- OH-terminated SiO₂(101) (α-cristobalite, single silanols, 4.9 OH nm⁻²), etch step (*NH)(*O)2SiF + HCl(g) → (*NH)(*O)SiClF + *OH (HCl breaking the Si-O back bond; NH in place of one of the site's O neighbours), periodic slab with a lateral area of 1.63 nm²: transition-state theory on HSE06-D3(BJ)//r²SCAN+rVV10 with a CCSD(T) cluster correction (remark: r2SCAN+rVV10 missed its lab check on barriers) log10 of the rate of crossing the barrier in s⁻¹ (from the gas at 1 Torr, per free site, 25 °C) -22.4, log10 of the rate of crossing the barrier in s⁻¹ (from the gas at 1 Torr, per free site, 250 °C) -11.8, log10 of the rate of crossing the barrier in s⁻¹ (from the gas at 1 Torr, per free site, 600 °C) -6.1, log10 of the rate constant of crossing the barrier in s⁻¹ (from the adsorbed state, 25 °C) -17.7, log10 of the rate constant of crossing the barrier in s⁻¹ (from the adsorbed state, 250 °C) -4.9, log10 of the rate constant of crossing the barrier in s⁻¹ (from the adsorbed state, 600 °C) 1.9
- Ge(100)-(2×1) with each dimer carrying OH on one atom and H on the other, OH always on the same side of the row, reaction O-H* + AlMe3 → O-AlMe2* + CH4 (first ligand exchange), 1.28 nm² slab cell: transition-state theory on ωB97M-V//r²SCAN+rVV10 (remark: r2SCAN+rVV10 missed its lab check on barriers) log10 of the rate of crossing the barrier in s⁻¹ (from the gas at 1 Torr, per free site, 300 °C) 4.2, log10 of the rate of crossing the barrier in s⁻¹ (from the gas at 1 Torr, per free site, 400 °C) 3.5, log10 of the rate constant of crossing the barrier in s⁻¹ (from the adsorbed state, 100 °C) 0.5, log10 of the rate constant of crossing the barrier in s⁻¹ (from the adsorbed state, 200 °C) 3.1, log10 of the rate constant of crossing the barrier in s⁻¹ (from the adsorbed state, 300 °C) 4.9, log10 of the rate constant of crossing the barrier in s⁻¹ (from the adsorbed state, 400 °C) 6.1
- H-Si(111) surface with each top Si atom singly terminated, etch step (*Si)GeH2Cl + H2O(g) → *SiH + GeH2Cl(OH)(g) (H2O breaking the last Ge-Si back bond), periodic slab with a lateral area of 1.15 nm²: transition-state theory on r²SCAN+rVV10 (remark: this method missed its lab check on barriers; a lower path may exist) log10 of the rate of crossing the barrier in s⁻¹ (from the gas at 1 Torr, per free site, 25 °C) -23.5, log10 of the rate of crossing the barrier in s⁻¹ (from the gas at 1 Torr, per free site, 250 °C) -12.6, log10 of the rate of crossing the barrier in s⁻¹ (from the gas at 1 Torr, per free site, 600 °C) -6.6, log10 of the rate constant of crossing the barrier in s⁻¹ (from the adsorbed state, 25 °C) -18.4, log10 of the rate constant of crossing the barrier in s⁻¹ (from the adsorbed state, 250 °C) -6.2